1. Ca-Pt-Zn compound CaPt₂Zn₄ (P4₂/mnm): DFT-r2SCAN optical reflectivity R at 450 nm 48 %, optical reflectivity R at 550 nm 59 %, optical reflectivity R at 633 nm 63 %, optical reflectivity R at 650 nm 62 %
2. Ti-Rh-Zn compound TiRhZn (P3̄m1): DFT-r2SCAN optical reflectivity R at 450 nm 47 %, optical reflectivity R at 550 nm 49 %, optical reflectivity R at 633 nm 55 %, optical reflectivity R at 650 nm 56 %
3. zinc gold telluride ZnAuTe₂ (I4̄2d): r²SCAN+rVV10 optical reflectivity R at 450 nm 24 %, optical reflectivity R at 550 nm 12 %, optical reflectivity R at 633 nm 7 %, optical reflectivity R at 650 nm 12 %
4. HfZrAuZn (Amm2): DFT-r2SCAN optical reflectivity R at 450 nm 42 %, optical reflectivity R at 550 nm 46 %, optical reflectivity R at 633 nm 53 %, optical reflectivity R at 650 nm 54 %